Si(110), with one H on each top Si atom, then modified (added HCl: 1.6 per nm²), recoil ejection of H from the surface, kick along the outward normal to the H atom, which has 1 H-Si bond to the surface and lies 1.12 Å below the highest atom, 1.25 nm² cell at 0 K, one trajectory after a recoil of 4.086 eV by r2SCAN molecular dynamics => out-of-plane kinetic energy of the hydrogen atom at 1.95 fs 3.77 eV, out-of-plane kinetic energy of the hydrogen atom at 4.07 fs 2.70 eV, out-of-plane kinetic energy of the hydrogen atom at 6.24 fs 1.48 eV, out-of-plane kinetic energy of the hydrogen atom at 10.89 fs 0.42 eV, out-of-plane kinetic energy of the hydrogen atom at 17.52 fs 0.18 eV, out-of-plane kinetic energy of the hydrogen atom at 27.1 fs 0.13 eV